amorphous GaZnO_x (Ga/Zn = 1/1), Ga atom (bonded to 4 O; 3.38 Å from the defect) at interstitial H (charge +1; as a hydroxyl; nearest metals Ga at 2.4 Å, Zn at 2.7 Å, Ga at 2.8 Å, Zn at 2.8 Å and Ga at 3.4 Å) / r2SCAN meta-GGA (remark: such values missed their lab check; a learned potential made the glass) / C_Q (e²qQ/h) of ⁷¹Ga 21.2 MHz / EFG tensor asymmetry 0.57
hydroxylated wurtzite ZnO(0001) surface with a bridging OH density of 5.6 nm⁻², reaction O-H* + In(acac)3 → O-In(acac)2* + Hacac (first ligand exchange), 1.08 nm² surface cell / r2SCAN+rVV10 (remark: crowded by its periodic images; the polar slab has an unscreened field) / qB(reacting H, TS) 0.65 e / qB(reacting In, TS) 2.02 e
wurtzite aluminium nitride, substitutional chromium impurity at the aluminum site, orientation-averaged, defect charge -1, spin moment 4 μB, concentration 1·10²⁰ cm⁻³, neglecting scattering by free electrons and holes / PBEsol (partly with r2SCAN force constants) + T-matrix and Boltzmann transport (remark: the same calculation in r2SCAN missed its lab check on dopants that give free carriers; the defect's scattering is probably a little low; leaves out scattering by the defect's spin or reorientation; sensitive to a small gap between the defect's levels) / 200 K lattice thermal conductivity 153 W/m-K / 400 K lattice thermal conductivity 94.0 W/m-K / 600 K lattice thermal conductivity 69.0 W/m-K
alpha-cristobalite SiO2 (101) surface carrying 4.9 × 10¹⁴ single silanols/cm², band of the C-H stretch of CH bonded to two C and Hf (5 modes per cell) at the reacting site before the step O-Hf(C5H5)(OH)2* + H2O → O-Hf(OH)3* + CpH (earlier: HfCp(NMe2)3 binds at O-H and loses NMe2 as HNMe2, then H2O replaces the grafted group's NMe2 with OH, releasing HNMe2 (twice)), cell area 1.6 nm² / r2SCAN+rVV10 (remark: such values missed their lab check in r2SCAN+rVV10) / intensity-weighted band center in the harmonic approximation 3213 1/cm / anharmonicity-corrected wavenumber (Morse model) 3089 1/cm / harmonic freq. (deuterated, H → D) 2382 1/cm